r2SCAN run on L10 NiCu (P4/mmm), at 300 K finished: frequency at 50% cumulative lattice thermal conductivity = 153 1/cm, frequency at 90% cumulative lattice thermal conductivity = 215 1/cm
r2SCAN run on MgCd4O5 (I-4), at 300 K finished: phonon frequency below which 50% of the heat is carried for a grain size of 100 nm = 47 1/cm, phonon frequency below which 90% of the heat is carried for a grain size of 100 nm = 89 1/cm
r2SCAN with spin–orbit coupling run on CrB-type TaB (remark: The undoped crystal's own electrons and holes change the coefficient by 10 μV/K or more up to 10²¹ per cm³ at 300 K, up to 10²¹ at 600 K and up to 10²¹ at 900 K, and the second set's often at heavier doping and lower temperature too. Those values, of which some even have their sign reversed, hang on the overlap, and on giving electrons and holes the same relaxation time. r2SCAN can close a real gap. HSE06 gives these bands no gap) finished: undoped electrical conductivity over relaxation time along the c axis at room temperature = 470 ×10¹⁸ per Ω m s, undoped electrical conductivity over relaxation time along the c axis at 600 K = 460 ×10¹⁸ per Ω m s, undoped electrical conductivity over relaxation time along the c axis at 900 K = 460 ×10¹⁸ per Ω m s
r2SCAN run on Ag1 F6 Mg1 Zn1 (C2/c), at 300 kelvin finished: lattice thermal conductivity κ_L in the a direction = 4.0 W/(m·K), phonon thermal conductivity along b = 3.1 W/(m·K), κ_L along c = 2.5 W/(m·K)
r2SCAN run on Au2 Ba1 P4 (Fddd) finished: frequency of the highest polar LO mode = 430 1/cm
r2SCAN with spin–orbit coupling run on Ag3Bi3TiS8 (R-3m) (remark: The undoped crystal's own electrons and holes change the coefficient by 10 μV/K or more up to 10¹⁸ per cm³ at 600 K and up to 10¹⁹ at 900 K, and the second set's often at heavier doping and lower temperature too. Those values hang on the gap, and on giving electrons and holes the same relaxation time. r2SCAN usually makes a gap too narrow. HSE06 gives these bands a gap of 0.89 eV) finished: carrier concentration n = p in the undoped material at room temperature = 1.8e+15 cm^-3, carrier concentration n = p in the undoped material at 600 K = 1.3e+18 cm^-3, carrier concentration n = p in the undoped material at 900 K = 1.5e+19 cm^-3
r2SCAN with spin–orbit coupling run on Bi1 Sb1 Te3 (P2₁/m) (remark: The undoped crystal's own electrons and holes change the coefficient by 10 μV/K or more up to 10¹⁸ per cm³ at 300 K, up to 10²⁰ at 600 K and up to 10²⁰ at 900 K, and the second set's often at heavier doping and lower temperature too. Those values, of which some even have their sign reversed, hang on the gap, and on giving electrons and holes the same relaxation time. r2SCAN usually makes a gap too narrow. HSE06 gives these bands a gap of 0.33 eV) finished: carrier concentration n = p in the undoped material at room temperature = 4.2e+17 cm^-3, carrier concentration n = p in the undoped material at 600 K = 1.3e+19 cm^-3, carrier concentration n = p in the undoped material at 900 K = 5.5e+19 cm^-3
r2SCAN+U run on Co1 Cu2 O3 (Pmmn) finished: mean on-site interatomic force constant (IFC) for Cu = 222 N/m, mean on-site interatomic force constant (IFC) for Co = 151 N/m, mean on-site interatomic force constant (IFC) for O = 171 N/m